Computed values

ZnO(101̄0) (wurtzite, P6_3mc, bare surface), reaction Zn* + Al(CH3)3(g) → [1 Al in Zn's place, with 1 CH3 adsorbed]* + Zn(CH3)2(g) at a top Zn atom (originally bonded to 3 O), cell area 1.34 nm² by HSE06-D3(BJ)//r2SCAN+rVV10 (remark: not checked against measurements) → reaction energy of the conversion -2.76 eV
bare monoclinic HfO2(-111), reaction Hf* + TaCl5(g) → [1 Ta in Hf's place, with 1 Cl adsorbed]* + HfCl4(g) at a top Hf atom (originally bonded to 6 O), 1.31 nm² cell by r2SCAN+rVV10 (remark: not checked against measurements) → reaction energy of the conversion -1.26 eV